First-principles data

Q: What does r2SCAN+rVV10 give for the reaction Si-O + NH3 → Si-NH2 + H-O of one molecule with one Si-O bond in vitreous CaMgSi2O6 (reaction at Si in 4-fold O coordination, cleaving a representative 1.68 Å bond to O that is linked to 2 Si and 1 Ca at 89° and 124° to the cleaved bond) (remark: this method missed its lab check on reaction energies; a learned potential made the glass; other bonds change too; the search is unsure in glasses with a metal; includes a lasting rearrangement of the glass)?
A: The reaction free energy (25 °C, 1 bar of each gas) is 1.73 eV, the reaction free energy (400 °C, 1 bar of each gas) is 2.41 eV and the reaction free energy (900 °C, 1 bar of each gas) is 3.28 eV.

Q: What does r2SCAN+rVV10 give for the reaction Ga-O + HCl → Ga-Cl + H-O of one molecule with one Ga-O bond in vitreous InGaZnO4 (typical 1.87 Å bond, attacked Ga [5 O], leaving O [1 Ga, 2 Zn, 1 In, 103°, 106° and 131° to the bond]) (remark: this method missed its lab check on reaction energies; a learned potential made the glass; other bonds change too; the search is unsure in glasses with a metal; the molecule falls apart with no barrier; the attacked bond doesn't fully break)?
A: The reaction free energy (25 °C, 1 bar of each gas) is 2.11 eV, the reaction free energy (400 °C, 1 bar of each gas) is 2.72 eV and the reaction free energy (900 °C, 1 bar of each gas) is 3.51 eV.

Q: What does r2SCAN+rVV10 give for the reaction W-O + HCl → W-Cl + H-O of one molecule with one W-O bond in vitreous WO3 (at one 1.7 Å bond picked for a low transition state, with the attacked W bonded to 4 O, and the leaving O to 1 W) (remark: this method missed its lab check on reaction energies; a learned potential made the glass; other bonds change too; its cells are open ones, with large voids; the search is unsure in glasses with a metal; the molecule splits at another bond first; the attacked bond doesn't fully break)?
A: The reaction free energy (25 °C, 1 bar of each gas) is -0.63 eV, the reaction free energy (400 °C, 1 bar of each gas) is -0.05 eV and the reaction free energy (900 °C, 1 bar of each gas) is 0.68 eV.

Task: estimate the r2SCAN+rVV10 result for the reaction Ga-O + HBr → Ga-Br + H-O of one molecule with one Ga-O bond in vitreous Ga2O3 (a single typical 1.84 Å bond between the attacked Ga (bound to 4 O) and the leaving O (bound to 3 Ga, angles to the bond 114° and 114°)) (remark: this method missed its lab check on reaction energies; a learned potential made the glass; other bonds change too; the search is unsure in glasses with a metal; the molecule falls apart with no barrier; the attacked bond doesn't fully break; includes a lasting rearrangement of the glass).
Answer: reaction free energy (25 °C, 1 bar of each gas) 1.91 eV, reaction free energy (400 °C, 1 bar of each gas) 2.55 eV and reaction free energy (900 °C, 1 bar of each gas) 3.38 eV

Task: estimate the r2SCAN+rVV10 result for the reaction La-O + HCl → La-Cl + H-O of one molecule with one La-O bond in vitreous La2O3 (at one 2.78 Å bond picked for a low transition state and for a low product, with the attacked La bonded to 7 O, and the leaving O to 4 La at angles of 83°, 103° and 163° to the bond) (remark: this method missed its lab check on reaction energies; a learned potential made the glass; other bonds change too; the search is unsure in glasses with a metal; the molecule falls apart with no barrier; counted from a lower form of the glass).
Answer: reaction free energy (25 °C, 1 bar of each gas) -2.28 eV, reaction free energy (400 °C, 1 bar of each gas) -1.69 eV and reaction free energy (900 °C, 1 bar of each gas) -0.94 eV